compound & space group & case & functional & remark & result \\
\hline
ordered Ga$_{0.4}$Al$_{0.6}$Sb & I$\bar{4}$m2 & neutral Sb monovacancy (next to 4 Ga), 30-atom cell, chemical potentials of the pure elements & hybrid DFT (HSE06) & doubtful: it includes the strain energy of another functional's geometry & defect formation energy 3.44 eV \\
Ru$_4$Ir$_5$(110) surface & I4/mmm & thickness t = 11.4 Å & DFT (r2SCAN) & - & electronic density of states near the Fermi level (within about 0.2 eV) 1.132 states/eV per atom \\
NbPdSi & Pnma & - & rMS-RPBEl & - & electronic density of states near the Fermi level (within about 0.4 eV) 0.546 states/eV per atom \\
LaYRu4 & F-43m & neutral Ru-on-Y antisite, 24-atom cell, from the pure elements & PET-OMAD-S (machine-learned potential) & - & defect formation energy 3.57 eV \\
MnTiF$_6$ & Fm$\bar{3}$m & O atom occupying a F lattice site, on 1 of 24 sublattice sites & r2SCAN+rVV10 & - & net μ$_{spin}$ per cell 19 μB; maximum local spin moment 4.365 μB \\
Pb$_5$CdS$_3$Se$_3$ & Pmm2 & neutral Cd self-interstitial, 24-atom cell, chemical potentials of the pure elements & hybrid DFT (HSE06) & doubtful: it includes the strain energy of another functional's geometry & defect formation energy 1.80 eV \\
Zr$_4$N(110) surface & Cmce & thickness t = 8.4 Å & DFT-PBEsol & - & surface energy σ 2.33 J/m^2 \\
FePd$_2$Ni$_5$(100) surface & I4/mmm & thickness t = 3.6 Å & HSE12s & - & net magnetic moment μ 1.10 μB per atom \\
ScFeSi & P4/nmm & (100) surface, 7.8 Å film & HSE12s & - & electronic density of states near the Fermi level (within about 0.2 eV) 0.394 states/eV per atom; spin polarisation near the Fermi level 5.48 %; maximum local spin moment 2.838 μB \\
Co$_4$Cu$_3$Ag$_3$Al$_4$ & P$\bar{1}$ & - & DFT-PBEsol & - & electronic density of states near the Fermi level (within about 0.4 eV) 0.725 states/eV per atom \\
Pd$_3$Au$_4$ & Immm & - & EAM (force field) & - & mean atomic volume 16.0 Å^3/atom \\
Mg$_4$LaIr$_2$(001) surface & P4$_2$/mnm & thickness t = 10.0 Å & r2SCAN+rVV10 & - & work function 3.67 eV \\